{"compound": "(11-20)-oriented Mg2SeTe surface", "space_group": "#166", "system": "10.0 Å thick film", "method": "HSE06", "calculated energy gap [eV]": 1.17}
{"compound": "Nb4WGe3", "space_group": "#15", "system": "neutral point defect V(W), periodic cell with 32 atoms", "method": "r2SCAN", "DOS near E_F (about ±0.4 eV) [states/eV per atom]": 0.565}